First-principles data

According to r2SCAN+rVV10, the etch step (*Ge)3GeH + Br(g) → (*Ge)3Ge• + HBr(g) (Br• taking H) on H-Ge(111) surface with each top Ge atom singly terminated (1.25 nm² supercell) has a change in the cell's outward dipole (after the step, with any gaseous product gone, from the surface before the step) of -0.03 e Å.
According to r2SCAN+rVV10, the etch step (*Ge)(*Si)(*SiF)GeF + F2(g) → (*Ge)(*SiF)GeF2 + *SiF (F2 breaking the Ge-Si back bond) on F-terminated Si0.5Ge0.5(100)-(2×1) with one F per dimer atom (Ge site, starting neighbours F 1.75 Å, Si 2.40 Å, Si 2.47 Å, Ge 2.44 Å, the 2.40 Å bond breaks, 1.22 nm² surface cell) (remark: one random arrangement of the alloy) has a change in the cell's outward dipole (after the step, with any gaseous product gone, from the surface before the step) of -0.10 e Å.
At the r2SCAN+rVV10 level, the etch step HBr(g) → Br (on 1 Al) + H (on 1 O), with the surface's O-Al and O-Al parted (HBr splitting its H-Br bond, starting over Al and O) on a-Al2O3 surface at a coverage of 7.2 F nm⁻² (1.11 nm² supercell) (remark: a surface atom is also pulled from its site; one patch of a glass that a learned potential made; the surface is metastable, as it has a lower form) shows a change in the cell's outward dipole (with the products adsorbed, from the surface before the step) of -0.06 e Å.
At the r2SCAN+rVV10 level, the reaction O-H* + ZrCp(NMe2)3 → O-Zr(C5H5)(NMe2)2* + HNMe2 (first ligand exchange) on OH/H-terminated Si(100)-(2×1) (one of each per dimer, all OH on the same side of the dimer row) (1.18 nm² surface cell) shows a change in the cell's outward dipole (after the step, with any gaseous product gone, from the surface before the step) of 0.30 e Å.
At the r2SCAN+rVV10 level, the reaction N2H4 → NHNH2* + H* (dissociative adsorption) on SiO2(0001) (α-quartz, bare, siloxane termination) (1.44 nm² surface cell) (remark: the saddle covers only part of the step; the saddle may be that of another motion) shows a change in the cell's outward dipole (at the transition state, from the surface before the step) of 0.04 e Å.
According to r2SCAN+rVV10, the etch step (*Cl)3(*O)(*OH)ZrCl → the surface without it + ZrCl4(g) (ZrCl4 leaving; once the site has reacted with 4 HCl) on ZrO2(001) (monoclinic, clean surface) (1.07 nm² supercell) (remark: the surface is metastable, as it has a lower form) has a change in the cell's outward dipole (after the step, with any gaseous product gone, from the surface before the step) of 0.84 e Å.